Computed values

Within r2SCAN+rVV10, ordered Cd0.5Zn0.5Te in P-4m2, No. 115 is found to have a thermal pressure coefficient along the a axis at 300 K of 1.0 MPa/K, a thermal pressure coefficient along the b axis at 300 K of 1.0 MPa/K and a thermal pressure slope ∂Pth/∂T along c at 300 K of 0.96 MPa/K.
Within DFT (r2SCAN), AlGaAg2O4 in P-3m1, No. 164 is found to have a thermal pressure coefficient along the a axis at 300 K of 4.0 MPa/K, a thermal pressure coefficient along the b axis at 300 K of 4.0 MPa/K and a thermal pressure slope ∂Pth/∂T along c at 300 K of 3.6 MPa/K.
Ti3La4O12 in R-3, No. 148 was studied in DFT (r2SCAN), where its thermal pressure coefficient along the a axis at 300 K equals 4.5 MPa/K, its thermal pressure coefficient along the b axis at 300 K equals 4.5 MPa/K and its thermal pressure slope ∂Pth/∂T along c at 300 K equals 5.6 MPa/K.